Calculated properties

compound, case, method, remark, thermochemical reaction threshold ΔE(0 K) [eV]
gas-phase dissociative ionization e⁻ + GaF3(py) → GaF2(py) + F⁺ + 2 e⁻, py: pyridine, ωB97M-V//ωB97X-D3(BJ), not checked against measurements, 23.06
gas-phase dissociative electron attachment e⁻ + Cu(NH2)(acac) → Cu(acac)⁻ + NH2, acac: acetylacetonato, r2SCAN-D4//ωB97X-D3(BJ), not checked against measurements; the double hybrid and the other functionals disagree, 2.22
gas-phase ion-pair formation e⁻ + MoCp2(OMe) → MoCp2⁺ + OCH3⁻ + e⁻, -, B2GP-PLYP-D3(BJ)//ωB97X-D3(BJ), not checked against measurements, 7.23
the gas-phase ion-pair formation e⁻ + Se(SiMe3)Cl → SeCl⁻ + SiMe3⁺ + e⁻, -, B2GP-PLYP-D3(BJ)//ωB97X-D3(BJ), not checked against measurements, 7.17
gas-phase ion-pair formation e⁻ + pyrrolidine → C4H8N⁺ (SMILES [CH]1CCCN1) + H⁻ + e⁻, -, CCSD(T)//ωB97X-D3(BJ), not checked against measurements, 8.37
fragmentation of gaseous Bi(OH)2 into Bi(OH) and OH⁻ upon electron capture, -, PBE0-D3(BJ)//ωB97X-D3(BJ), not checked against measurements, 1.08
ion-pair production in the gas phase (e + HfCl3(OH) → HfCl2(OH)⁺ + Cl⁻ + e), -, r2SCAN-D4//ωB97X-D3(BJ), not checked against measurements, 9.07
gas-phase dissociative ionization e⁻ + TeH(iPr) → TeH⁺ + iPr + 2 e⁻, -, r2SCAN-D4//ωB97X-D3(BJ), not checked against measurements, 10.88
gas-phase reaction e + OCH3 → HCHO + H⁺ + 2e, parent molecule: methoxy radical, B2GP-PLYP-D3(BJ)//ωB97X-D3(BJ), not checked against measurements, 14.43
gas-phase dissociative ionization e⁻ + SiCpMe → SiMe⁺ + Cp + 2 e⁻, -, ωB97M-V//ωB97X-D3(BJ), not checked against measurements, 9.85
gas-phase dissociative electron attachment e⁻ + Ir(MeCp)(cod) → Ir(MeCp)⁻ + cod, "cod: 1,5-cyclooctadiene", r2SCAN-D4//ωB97X-D3(BJ), not checked against measurements, 4.12
the gas-phase dissociative ionization e⁻ + InH(OEt) → In(OEt)⁺ + H + 2 e⁻, -, ωB97M-V//ωB97X-D3(BJ), not checked against measurements, 9.09
gas-phase dissociative electron attachment e⁻ + SnEtCl → SnCl + C2H5⁻, -, PBE0-D3(BJ)//ωB97X-D3(BJ), not checked against measurements, 2.48
the gas-phase ion-pair formation e⁻ + TaCl4(NHtBu) → TaCl4⁻ + NHtBu⁺ (rearranged) + e⁻, -, B2GP-PLYP-D3(BJ)//ωB97X-D3(BJ), not checked against measurements; a ground state's spin is unsure, 6.84
reaction YCl3(C2H4)(g) + e⁻ → YCl2(C2H4)⁻(g) + Cl(g), -, r2SCAN-D4//ωB97X-D3(BJ), not checked against measurements, 3.00
gas-phase dissociative electron attachment e⁻ + GeMeBr2 → GeBr2 + CH3⁻, -, r2SCAN-D4//ωB97X-D3(BJ), not checked against measurements, 1.41
gas-phase reaction e + AsFCl2 → AsCl2 + F⁺ + 2e, -, CCSD(T)//ωB97X-D3(BJ), not checked against measurements, 21.88
the gas-phase dissociative electron attachment e⁻ + GaH2Et → GaH2 + C2H5⁻, -, ωB97M-V//ωB97X-D3(BJ), not checked against measurements, 3.24
electron ionization of gaseous ZrF4(AsH3) with neutral loss of ZrF4 to leave AsH3⁺ and 2 free electrons, -, B2GP-PLYP-D3(BJ)//ωB97X-D3(BJ), not checked against measurements, 10.04
ion-pair production in the gas phase (e + IrHCl3 → IrCl3⁺ + H⁻ + e), -, CCSD(T)//ωB97X-D3(BJ), not checked against measurements; a ground state's spin is unsure, 11.36
reaction NbOCl3(g) + e⁻ → NbOCl2⁻(g) + Cl(g), -, CCSD(T)//ωB97X-D3(BJ), not checked against measurements; some of this molecule's thresholds have a large triples correction; a ground state's spin is unsure, 2.39
gas-phase dissociative ionization e⁻ + MoO2(NMe2)2 → MoO(NMe2)2⁺ + O + 2 e⁻, -, PBE0-D3(BJ)//ωB97X-D3(BJ), not checked against measurements, 12.73
gas-phase electron-impact dissociative ionization e + SnOI → SnI⁺ + O + 2e, -, PBE0-D3(BJ)//ωB97X-D3(BJ), not checked against measurements, 10.34
the gas-phase ion-pair formation e⁻ + InMe2(hfac) → InMe2⁺ + hfac⁻ + e⁻, hfac: hexafluoroacetylacetonato, ωB97M-V//ωB97X-D3(BJ), not checked against measurements, 6.26
dissociative electron attachment to gas-phase CoF2(NH2) producing CoF2⁻ and NH2, -, PBE0-D3(BJ)//ωB97X-D3(BJ), not checked against measurements, -0.18
reaction PbBr3(g) + e⁻ → PbBr2⁻(g) + Br(g), -, ωB97M-V//ωB97X-D3(BJ), not checked against measurements, -1.13
gas-phase dissociative ionization e⁻ + SiF3(NHtBu) → SiF3 + NHtBu⁺ (rearranged) + 2 e⁻, -, PBE0-D3(BJ)//ωB97X-D3(BJ), not checked against measurements, 9.62
gas-phase dissociative ionization e⁻ + GaMe2(NH2) → GaMe(NH2)⁺ + CH3 + 2 e⁻, -, PBE0-D3(BJ)//ωB97X-D3(BJ), not checked against measurements, 9.45
ion-pair production in the gas phase (e + RhOI → RhO⁺ + I⁻ + e), -, r2SCAN-D4//ωB97X-D3(BJ), not checked against measurements, 8.35
gas-phase reaction e + InH2(AsH3) → InH(AsH3) + H⁺ + 2e, -, PBE0-D3(BJ)//ωB97X-D3(BJ), not checked against measurements, 15.16
the gas-phase ion-pair formation e⁻ + TaF2(OH) → TaF2⁺ + OH⁻ + e⁻, -, CCSD(T)//ωB97X-D3(BJ), not checked against measurements, 11.93
reaction MoCl4(NH2)(g) + e⁻ → MoCl4⁺(g) + NH2(g) + 2e⁻, -, CCSD(T)//ωB97X-D3(BJ), not checked against measurements; some of this molecule's thresholds have a large triples correction, 11.04